Calculated properties

Compound & Symmetry & System & Method & Result \\
\hline
ReSSe & P-6m2, No. 187 & - & optB88-vdW & DOS near EF (about ±0.2 eV) 1.030 states/eV per atom; G_VRH 9.55 GPa; Young's modulus E in the Hill approximation 26.48 GPa; elastic stiffness constant C11 52.26 GPa; elastic stiffness constant C12 43.96 GPa; elastic stiffness constant C13 25.32 GPa \\
LaAgV2O6 & P4/mmm, No. 123 & at 2 GPa & PBEsol & magnetic moment per atom 0.1 Bohr magnetons per atom \\
Cu2GaInSe4 & I-4, No. 82 & +2.4% biaxial strain in the (001) plane & PBEsol & theoretical E_gap 0.0 eV \\
K2TaNbO6 & Fm-3m & - & PBE & ρ_calc 5.702 g/cc; average nearest-neighbor distance ⟨dNN⟩ 2.179 Å; lattice parameter along the a axis 8.052 Å; mean K-site bond distance (CN = 3) 2.847 Å \\
ordered Mg0.2Cd0.8Se & I-4m2, No. 119 & +1% uniaxial strain along [110] & PET-OMAD-S (machine-learned potential) & volume per atom 28 Å³ per atom \\
antifluorite Rb2S & Fm-3m & -3% biaxial strain in the (001) plane & MACE-MPA-0 (machine-learned potential) & frequency of the lowest Γ-point optical mode (negative values denote imaginary frequencies) 74.73 cm⁻¹ \\
Ni3Cu3Sn2 & Pm & -2% uniaxial strain along [100] & r2SCAN & DOS near EF (about ±0.2 eV) 0.446 states/eV per atom; E(ε) − E(0) 1.453 meV/atom; uniaxial stress (+ tensile, − compressive) -1.861 GPa \\
Nb2Cr2CN & P4mm, No. 99 & -3% uniaxial strain along [100] & LDA & DOS near EF (about ±0.2 eV) 0.391 states/eV per atom; E(ε) − E(0) 14.41 meV/atom; uniaxial stress (+ tensile, − compressive) -14.29 GPa \\